We ran PET-OMat-S (machine-learned potential) on Cr2W in P63/mmc and found that its mean atomic volume is 13.1 Å³ per atom.
We ran HSE06 on a bismuth-for-lutetium substitution in M-type TaLuO4 in C2/c (1 in 4) and found that its substitution energy is 7.02 eV.